Calculated properties

With r2SCAN, we obtain for Mg3Ag4Zn2 intermetallic (space group No. 12) a calculated band-gap energy of 0.0 eV.
Calculations on HfTi2Al3 intermetallic (space group No. 65) with r2SCAN yield a plasma frequency of 3.92 eV, an rms Fermi velocity ⟨v_F²⟩^(1/2) of 4.12 ×10⁵ m/s, an electrical resistivity times electron MFP of 14.0 ×10⁻¹⁶ Ω m², a minimum plasma frequency of 3.16 eV, a maximum Drude plasma frequency of 4.35 eV and a ρ_0λ along the best axis of 11.0 ×10⁻¹⁶ Ω m².
With r2SCAN, we obtain for the 119Sn Mössbauer spectrum of La2Rh4InSn3 (space group P-4m2) a ⟨δ⟩ relative to CaSnO3 or SnO2 of 1.66 mm/s.
Calculations on Bi3SiO7 (space group No. 173) with r2SCAN yield a formation energy per atom of -1.6 eV per atom.
Calculations on ordered CaTe0.5S0.5 (space group No. 166) with r2SCAN+rVV10 yield a ΔE(VB1–VB2) of 0.00 eV.
With r2SCAN+rVV10, we obtain for La4AsN2Te2 (space group C2/m) an electron occupation of the 5d subshell per lanthanum atom of 1.8, an occupied La 5d band center relative to the valence band maximum of -2.40 eV, an electron occupation of the 4f subshell per lanthanum atom of 0.2, an occupied La 4f band center relative to the valence band maximum of -1.18 eV, an electron occupation of the 4s subshell per arsenic atom of 1.6 and an occupied As 4s band center relative to the valence band maximum of -9.40 eV.
With r2SCAN, we obtain for Fe4ZnC (iron zinc carbide) (space group No. 15) a saturation magnetic polarisation J_s of 1.67 T and a spin polarization at the Fermi level of -46 %.
With r2SCAN, we obtain for InGa8Al2 intermetallic (space group No. 12) a principal EFG component V_zz at the In site of 14.7 ×10²¹ V/m², an EFG asymmetry (In) of 0.19, a magnitude of e²qQ/h at the In site of 275 MHz, a highest NQR transition frequency for In of 45.7 MHz, a principal EFG component V_zz at the Al site of -1.32 ×10²¹ V/m² and an EFG asymmetry (Al) of 0.78.
Calculations on WRhPd intermetallic (space group No. 63) with r2SCAN yield a bulk modulus B_0 of 282 GPa.
With r2SCAN, we obtain for W2RhIr2B5 (tungsten rhodium iridium boride) (space group No. 44) an average QTAIM atomic volume of W of 12.1 Å³, an average QTAIM atomic volume of Rh of 15.0 Å³, an average QTAIM atomic volume of Ir of 16.3 Å³ and an average QTAIM atomic volume of B of 6.8 Å³.
With r2SCAN, we obtain for Y6Ge2As3Se (space group No. 12) a volume-specific absorption cross-section σ_abs/V of a small sphere in H₂O (400–700 nm) of 14 μm²/μm³ and a volume-specific absorption cross-section σ_abs/V of a small sphere in H₂O (700–1350 nm) of 9.4 μm²/μm³.
Calculations on LiRhZrO4 (lithium rhodium zirconium oxide) (space group No. 74) with HSE06 yield a calculated band-gap energy of 3.0 eV.